First-principles data

crystal; space group; method; elastic shear modulus [GPa]; Young's modulus E [GPa]; negative ratio of transverse to axial strain; density ρ [g/cm^3]; incompressibility K [GPa]; universal elastic anisotropy index
ThCr2Si2-type KNi2Se2; I4/mmm; r2SCAN; 25.3; 63.8; 0.26; 5.18; 43.2; 0.35
orthorhombic MnIr6Ga5; Immm; r2SCAN; 93.9; 250; 0.33; 15.6; 243; 0.08